DFT results

crystal; case; functional; remark; dissociation energy (T = 0 K) [eV]
the gas-phase dissociation Co(CO)(NO)(py)⁺ → Co(NO)(py) + CO⁺; py: pyridine; ωB97M-V//ωB97X-D3(BJ); "not checked against measurements; the double hybrid and the other functionals disagree; spin-contaminated"; 9.24
gas-phase dissociation Pt(OH)(acac)⁻ → Pt(OH) + acac⁻; acac: acetylacetonato; ωB97M-V//ωB97X-D3(BJ); not checked against measurements; 2.32
gas-phase dissociation PdMe2(PMe3)⁺ (rearranged) → PdMe2⁺ + PMe3; -; ωB97M-V//ωB97X-D3(BJ); not checked against measurements; 4.03
gas-phase dissociation Ta(CH2SiMe3)Cl4⁻ → TaCl4⁻ + CH2SiMe3; -; ωB97M-V//ωB97X-D3(BJ); "not checked against measurements; a ground state's spin is unsure"; 2.97
gas-phase dissociation NbF4(NHtBu)⁺ → NbF4⁺ + NHtBu; -; ωB97M-V//ωB97X-D3(BJ); "not checked against measurements; the ion is at best metastable"; 2.52
the gas-phase dissociation SeMe(OtBu)⁻ → Se(OtBu)⁻ + CH3; -; ωB97M-V//ωB97X-D3(BJ); not checked against measurements; 1.09
the gas-phase dissociation NbCl4(OiPr)⁺ → NbCl3(OiPr) + Cl⁺; -; ωB97M-V//ωB97X-D3(BJ); "not checked against measurements; the ion is at best metastable"; 6.52
gas-phase dissociation La(allyl)3⁺ → La(allyl)2 + allyl⁺; -; ωB97M-V//ωB97X-D3(BJ); not checked against measurements; 4.28
gas-phase dissociation VHEt3⁻ → VEt3⁻ (rearranged) + H; -; ωB97M-V//ωB97X-D3(BJ); not checked against measurements; 2.98
gas-phase dissociation CoFCl(tmeda)⁺ → CoF(tmeda)⁺ + Cl; tmeda: tetramethylethylenediamine; ωB97M-V//ωB97X-D3(BJ); not checked against measurements; 2.14
gas-phase dissociation SiH3(NMe2)⁺ → SiH3 + NMe2⁺ (rearranged); -; ωB97M-V//ωB97X-D3(BJ); not checked against measurements; 1.52
gas-phase dissociation As(NEt2)2(OH)⁺ → As(NEt2)(OH) + NEt2⁺ (rearranged); -; ωB97M-V//ωB97X-D3(BJ); not checked against measurements; 0.40
the gas-phase dissociation Hf(NMe2)3(OAc)⁺ → Hf(NMe2)2(OAc) + NMe2⁺ (rearranged); -; ωB97M-V//ωB97X-D3(BJ); not checked against measurements; 3.15
gas-phase dissociation Mg(tBu)2⁺ → Mg(tBu)⁺ + tBu; -; ωB97M-V//ωB97X-D3(BJ); not checked against measurements; 1.31
gas-phase dissociation Ta(CH2SiMe3)Cl4⁺ → TaCl4⁺ + CH2SiMe3; -; ωB97M-V//ωB97X-D3(BJ); "not checked against measurements; the ion is at best metastable"; 0.68
the gas-phase dissociation ScH(iPr)2⁻ (rearranged) → Sc(iPr)2⁻ (rearranged) + H; -; ωB97M-V//ωB97X-D3(BJ); not checked against measurements; 2.94
gas-phase dissociation SeMe(OSiMe3)⁻ → Se(OSiMe3) + CH3⁻; -; ωB97M-V//ωB97X-D3(BJ); not checked against measurements; 3.22
the gas-phase dissociation ZrCl3(hmds)⁺ → ZrCl3⁺ + hmds; hmds: bis(trimethylsilyl)amido; ωB97M-V//ωB97X-D3(BJ); not checked against measurements; 3.74
gas-phase dissociation Pt(OH)(Me-amd)⁻ (rearranged) → Pt(Me-amd)⁻ (rearranged) + OH; Me-amd: N,N'-dimethylacetamidinato; ωB97M-V//ωB97X-D3(BJ); not checked against measurements; 4.09
gas-phase dissociation Co(EtCp)F⁻ → Co(EtCp)⁻ + F; -; ωB97M-V//ωB97X-D3(BJ); not checked against measurements; 5.94
gas-phase dissociation AsMe2(OiPr)⁺ → AsMe2 + OiPr⁺ (rearranged); -; ωB97M-V//ωB97X-D3(BJ); not checked against measurements; 0.68
gas-phase dissociation As(NMe2)3⁺ → As(NMe2)2 + NMe2⁺ (rearranged); -; ωB97M-V//ωB97X-D3(BJ); not checked against measurements; 0.93
the gas-phase dissociation ScCl3(thf)⁻ → ScCl3⁻ + THF; thf: tetrahydrofuran; ωB97M-V//ωB97X-D3(BJ); not checked against measurements; 0.34
gas-phase dissociation Cu(Me-amd)2⁻ (rearranged) → Cu(Me-amd) + Me-amd⁻; Me-amd: N,N'-dimethylacetamidinato; ωB97M-V//ωB97X-D3(BJ); "not checked against measurements; the double hybrid and the other functionals disagree"; 3.00
gas-phase dissociation Ti(CH2Ph)Cl3⁺ → Ti(CH2Ph)Cl2⁺ (rearranged) + Cl; -; ωB97M-V//ωB97X-D3(BJ); not checked against measurements; 2.36
the gas-phase dissociation BH(NMe2)⁺ → BH + NMe2⁺ (rearranged); -; ωB97M-V//ωB97X-D3(BJ); not checked against measurements; 4.08
gas-phase dissociation AsMe2(NHtBu)⁺ → AsMe2 + NHtBu⁺ (rearranged); -; ωB97M-V//ωB97X-D3(BJ); not checked against measurements; 0.18
gas-phase dissociation Cu(acac)(NMe3)⁺ → Cu(acac) + NMe3⁺; acac: acetylacetonato; ωB97M-V//ωB97X-D3(BJ); "not checked against measurements; the double hybrid and the other functionals disagree"; 2.64
gas-phase dissociation Cu(nacnac)(OH2)⁺ → Cu(OH2) + nacnac⁺ (rearranged); nacnac: N,N'-dimethyl-2,4-pentanediiminato; ωB97M-V//ωB97X-D3(BJ); "not checked against measurements; a structure keeps a stray imaginary mode"; 1.96
the gas-phase dissociation MgCp(tBu)⁻ → MgCp⁻ + tBu; -; ωB97M-V//ωB97X-D3(BJ); "not checked against measurements; the ion is at best metastable"; 1.09
gas-phase dissociation Fe(acac)3⁺ → Fe(acac)2 + acac⁺ (rearranged); acac: acetylacetonato; ωB97M-V//ωB97X-D3(BJ); "not checked against measurements; a ground state's spin is unsure"; 2.65
gas-phase dissociation AlMe3(PH3)⁻ → AlMe2(PH3)⁻ (as loosely held pieces) + CH3; -; ωB97M-V//ωB97X-D3(BJ); "not checked against measurements; the ion is at best metastable; a dipole-bound anion wouldn't show in this basis"; 2.71